Simulation summary

| Compound | Space group | Functional | Result |
|---|---|---|---|
| Cs3ScV2O8 | P-3m1 | r²SCAN shifted to the HSE06 gap | direct absorption onset at α = 1 μm⁻¹ 4.84 eV; computed onset energy in excess of the band gap Eg 0.14 eV; direct absorption onset at α = 10 μm⁻¹ 5.16 eV; 589 nm absorption coefficient due to k-conserving transitions 0.00 per μm; η_max of an ideal 0.5 μm thick solar cell (direct transitions only) 0.0 % |
| tetragonal CoIr3Ga4 | I4/mmm | r2SCAN | Bader partial charge averaged over Co sites 0.04 e; Bader partial charge averaged over Ir sites -1.04 e; Bader partial charge averaged over Ga sites 0.77 e |
| Nb3Ni4Ge4 | Immm | r2SCAN | N(EF) 0.83 per eV per atom |
| tetragonal AgIn5Se8 | P-42m | r²SCAN+rVV10 | effective hole mass parallel to the ab plane 0.90 m_e; c-axis hole effective mass 37 m_e |
| triclinic C17H18N2S2 | P-1 | r²SCAN+rVV10 | 3p-projected electron count per S site in the occupied bands 4.0; DOS-weighted average of E − E_VBM over occupied S 3p states -2.35 eV |
| tetragonal V4Zn | I4/mmm | r2SCAN | B0 136 GPa |
| orthorhombic La2PdAgZn4 | Amm2 | r2SCAN | formation energy -0.46 eV per atom |
| tetragonal Co5Zn2AlB2 | P4/mbm | r2SCAN | ε2^inter(3 eV) 9.5; ε2^inter(5 eV) 9.0 |